Simulation summary

gaseous W(NH2)4Br / ωB97M-V//ωB97X-D3(BJ) / ground-state spin multiplicity: 2
3C-silicon carbide in F4̄3m, no. 216, Be_Si, 3C polytype, charge 0, spin 1, about C2v symmetry, nucleus: Si with 4 C at 1.87 to 1.90 Å, 1.87 Å from the atom with the most spin, mean of 2 alike / PBEsol on HSE06 geometries (remark: the isotropic part lacks core polarization) / isotropic ²⁹Si hyperfine coupling a: 6.33 MHz / axial ²⁹Si hyperfine coupling b (A∥ = a + 2b): -0.79 MHz
a 5-atom Mo cluster on bare hexagonal La2O3(0001), lowest form found, unreacted with the surface / rev-vdW-DF2 (remark: the same calculation in r2SCAN+rVV10 missed its lab check) / binding energy per atom against isolated adatoms (positive if bound): 3.06 eV / energy per atom relative to the bulk metal: 2.52 eV / binding energy per atom against free atoms (positive if bound): 4.24 eV / energy to split into adsorbed clusters of 3 and 2 atoms: 3.07 eV
the aqueous half-reaction [WOCl(OH)2(H2O)2] + e⁻ ⇌ [WCl(OH)4(H2O)]⁻ / ωB97M-V/SMD//B3LYP-D4 with no outer waters and a literature proton hydration energy (remark: this method missed its lab check; the method's mean absolute error on like measurements is 0.49 V) / standard reduction potential vs SHE: -0.89 V